Formula & Space group & Case & Theory & Calculated VBM–CBM gap [eV] \\
\hline
AlGaN₃Y & P2₁ & - & WC & 2.37 \\
antiperovskite CCo₃Sn & - & +2.4% biaxial strain in the (001) plane, other dimensions held & PBE & 0.00 \\